| formula | symmetry | system | theory | Sn isomer shift relative to CaSnO3 or SnO2 [mm/s] | Sn Mössbauer ΔEQ [mm/s] | principal EFG component Vzz at the Sn site [×10²¹ V/m²] | EFG asymmetry parameter η at the Sn site |
|---|---|---|---|---|---|---|---|
| BaSrSn | #62 | 119Sn nuclear gamma resonance (NGR) spectrum | r2SCAN | 1.94 | -0.17 | 1.89 | 0.77 |
| Ba3Ga2SnSi | #44 | 119Sn nuclear gamma resonance (NGR) spectrum | r2SCAN | 1.90 | 0.76 | -8.31 | 0.80 |
| USnN | #129 | 119Sn nuclear gamma resonance (NGR) spectrum | r2SCAN | 2.25 | 1.40 | -16.9 | 0.00 |
| Sn2AsSe | #141 | 119Sn nuclear gamma resonance (NGR) spectrum | r²SCAN+rVV10 | 3.04 | 0.81 | -9.34 | 0.53 |